Simulation summary

RaHfN2 (Pna21); the RPA on two polymorphs (on r²SCAN's orbitals); RPA energy relative to the other polymorph 55 meV per atom
ordered Zr0.5Ti0.5O2 (P2/c); the RPA on two polymorphs (on r²SCAN's orbitals); RPA energy relative to the other polymorph 64 meV per atom